Compound, Space group, Functional, Calculated lowest direct energy gap with spin–orbit effects [eV]
Na2TaPN4, I-4, r²SCAN, 3.62
RbPbPSe4, P21/m, r2SCAN+rVV10, 1.74
CsTlZrCl6, P-31c, r2SCAN+rVV10, 3.79
BaAgSb, I4_1md, r2SCAN+rVV10, 0.50
K2TlGeBr5, Cmc2_1, r2SCAN+rVV10, 1.83
La7Ta3W4O30, P-1, r²SCAN, 3.80
Sb3TeI7, P3m1, r2SCAN+rVV10, 1.59
HgInBF4, C2/m, r2SCAN+rVV10, 0.94
Rb2Tl4O7, P-31m, r²SCAN, 0.39
Hf2Ni2GaBi, I-42d, r²SCAN, 0.43
RbAu2F7, C2/c, r²SCAN, 2.24
CdHfTeO6, P-31c, r²SCAN, 3.08
ordered TlBr0.8Cl0.2, Immm, r2SCAN+rVV10, 2.08
Tl4SClF, P2_1/m, r2SCAN+rVV10, 1.62
Y2TeSeS, C2/m, r2SCAN+rVV10, 2.24
Cs3PaS8, I-42m, r2SCAN+rVV10, 1.69